Calculated properties

| Crystal | Space group | Theory | Maximum spin moment within an atomic sphere [Bohr magnetons] |
|---|---|---|---|
| V2RuRh | C2/m | DFT-r2SCAN | 0.77 |
| tetragonal InVBr₂F | P4/mmm, #123 | r²SCAN+U | 2.20 |